Simulation summary

compound	system	theory	remark	result
otherwise H-covered Si(001) with a (2×1) reconstruction	reaction SiCl3* + H* → SiCl2* + HCl(g) (elimination from an adsorbed fragment; the group's Cl leaves with the other site's H, and its Si atom bonds to that site) at the two atoms of one dimer (Si-SiCl3 and Si-H), surface supercell of 2.36 nm²	transition-state theory on HSE06-D3(BJ)//r²SCAN+rVV10	not checked against measurements	base-10 logarithm of the barrier-crossing rate constant in s⁻¹ at 400 °C -8.3; base-10 logarithm of the barrier-crossing rate constant in s⁻¹ at 600 °C -3.3; base-10 logarithm of the barrier-crossing rate constant in s⁻¹ at 800 °C -0.1; base-10 logarithm of the barrier-crossing rate constant in s⁻¹ at 1000 °C 2.0
amorphous SiO2 surface bearing 1.4 free OH groups per square nanometer	etch step (*O)3SiF + HF(g) + HF(g) → (*O)2SiF2 + *OH + HF(g) (HF breaking the Si-O back bond, with a second HF as the proton's relay), attack on the 1.65 Å bond of the Si with pre-reaction bonds to F (1.58 Å) and O (1.63, 1.63, 1.65 Å), in a cell of 1.45 nm²	transition-state theory on r²SCAN+rVV10	this method missed its lab check on barriers; a lower adsorbed state, with the proton already passed, may exist; a lower path may exist; one patch of a glass that a learned potential made; one site of one small amorphous model; other bonds change too; the surface is metastable, as it has a lower form	common logarithm of the rate coefficient in s⁻¹ for crossing the barrier from the adsorbed state at 25 °C -5.1; common logarithm of the rate coefficient in s⁻¹ for crossing the barrier from the adsorbed state at 250 °C 2.4; common logarithm of the rate coefficient in s⁻¹ for crossing the barrier from the adsorbed state at 600 °C 6.4
otherwise H-covered Si(001) with a (2×1) reconstruction	reaction Si3H8(g) → SiH(SiH3)2* + H* (dissociative adsorption) at the two atoms of one dimer (bare Ge and bare Ge), surface supercell of 2.36 nm²	transition-state theory on rev-vdW-DF2//r²SCAN+rVV10	r2SCAN+rVV10 missed its lab check on barriers	log10 of the rate coefficient in s⁻¹ for crossing the barrier out of the adsorbed state at 800 °C 9.8; log10 of the rate coefficient in s⁻¹ for crossing the barrier out of the adsorbed state at 1000 °C 10.2